Calculated properties

[PET-OMAD-S (machine-learned potential)] MoNbCu3Al3 (P4mm): bulk modulus = 144 GPa
[MACE-MPA-0 (machine-learned potential)] YTiC (P4/nmm): bulk modulus = 83 GPa
[DFT-PBEsol] In₅GaAs₂Sb₄ (C2): bulk modulus = 48 GPa
[PET-OMAD-S (machine-learned potential)] CsRb₂I₃ (P3̄m1): bulk modulus = 10 GPa
[rev-vdW-DF2] Ag2HfSe3 (Imm2): bulk modulus = 46 GPa
[DFT-r2SCAN] AsNO (I2₁2₁2₁): bulk modulus = 45 GPa
[DFT-PBEsol] CdSiBr₆ (R3̄): bulk modulus = 27 GPa
[DFT-PBEsol] KTlGe2Br6 (R3): bulk modulus = 9 GPa